DFT results

product complex of the gas-phase ligand exchange Ti(CH3)2Cp2 + Zn(C2H5)2 → Ti(C2H5)(CH3)Cp2 + Zn(C2H5)(CH3), singlet by ωB97X-D3(BJ) → Zn-C distance (bond that the reaction forms) 1.96 Å, Zn-C Mayer bond order (bond that the reaction forms) 1.00